DFT results

formula; symmetry; system; functional; remark; result
Ca2 Sr1 Zn2; Cmmm; (100) facet, 8.8 Å thick film; DFT-HSE06; doubtful; D(E) averaged from about 0.2 eV below to about 0.2 eV above EF 0.692 states/eV per atom
Al1 Ca1 Ga1 S4; C2/c; Sn(Ga), 1 out of 6; DFT-PBEsol; -; "net magnetic moment of the simulation cell (spin only) 0.991 μB; highest spin moment of any atom 0.172 μB"
Al1 Ga2 Mn3; Cmmm; (100) facet, 7.6 Å thick film; DFT-PBEsol; -; highest spin moment of any atom 2.878 μB
SnGe4Si7; Cm; In substituting for Ge (site 3 of 4), 1 in 12; rev-vdW-DF2; doubtful: it includes the strain energy of another functional's geometry; substitution energy E_sub 0.95 eV
Cd1 Ge1 Na2 Se4; I-4; neutral Na(Cd), supercell size: 32 atoms, reference: pure elements; DFT-r2SCAN; doubtful: it includes the strain energy of another functional's geometry; formation energy 0.81 eV
Ti3VB4; Cm; -; DFT-r2SCAN; -; "D(E) averaged from about 0.4 eV below to about 0.4 eV above EF 0.446 states/eV per atom; formation energy referenced to the Cmcm phases of VB and TiB 9.055 meV atom⁻¹"
Hf2 Mo8 Ti1 V1; P-4m2; -; PET-OMat-S (machine-learned potential); -; volume 17.3 Å3/atom
Ba1 O3 Si1; R-3m; -; DFT-HSE06; -; volume 11.7 Å3/atom
As2 Cd1; P2_1/c; (001) facet, 4.1 Å thick film; DFT-PBEsol; -; surface energy 0.43 J/m2
Au3Ag; P63/mmc; (0001) surface, 4.8 Å film; DFT-HSE06; doubtful: it includes the strain energy of another functional's geometry; surface energy 0.70 J/m2
Pb1 Te2 Zn1; -; neutral Va(Te) (next to 3 Pb) in a sheet, periodic cell with 36 atoms; optPBE-vdW; doubtful; ionization potential 5.14 eV
RuB; P-6m2; -; DFT-r2SCAN; -; D(E) averaged from about 0.4 eV below to about 0.4 eV above EF 0.283 states/eV per atom